PaO2 (Fm-3m) by SevenNet-l3i5 (machine-learned potential) -> E$_{form}$ -3.57 eV per atom
keatite (SiO$_2$) by r2SCAN -> E$_{form}$ -3.01 eV per atom [lab value: SiO2 (alpha, P3121): formation enthalpy = -910.94 kJ/mol, or -3.1471 eV/atom (298 K)]
WMoS2Te2 (Pm) by rev-vdW-DF2 -> E$_{form}$ -0.52 eV per atom
tetragonal MgBeSi$_2$P$_4$ (I$\bar{4}$) by optB86b-vdW (remark: doubtful: it includes the strain energy of another functional's geometry) -> E$_{form}$ -0.38 eV per atom
orthorhombic NaLiH$_2$Se$_2$ (Pnn2) by r2SCAN -> E$_{form}$ -0.69 eV per atom
cubic Ta$_2$MoFe (Fm$\bar{3}$m) by r2SCAN+rVV10 (remark: doubtful: it includes the strain energy of another functional's geometry) -> E$_{form}$ -0.08 eV per atom
rhombohedral CoO$_8$Cl$_2$ (R$\bar{3}$) by mBEEF (remark: doubtful: it includes the strain energy of another functional's geometry) -> E$_{form}$ -0.18 eV per atom
monoclinic HfSnPtSe$_6$ (Cm) by OFR2 (remark: doubtful: it includes the strain energy of another functional's geometry) -> E$_{form}$ -0.74 eV per atom
rhombohedral Ti$_8$Pb$_3$SiN$_4$ (R$\bar{3}$m) by PBEsol -> E$_{form}$ -1.07 eV per atom
monoclinic TaMoReS$_6$ (Cm) by PET-OMAD-S+D3(BJ) (machine-learned potential) -> E$_{form}$ -1.03 eV per atom
cubic Y$_6$Ga$_2$O (Fm$\bar{3}$m) by vdW-DF2 (remark: doubtful: it includes the strain energy of another functional's geometry) -> E$_{form}$ -0.84 eV per atom
La3In2 (Immm) by MACE-MPA-0 (machine-learned potential) -> E$_{form}$ -0.42 eV per atom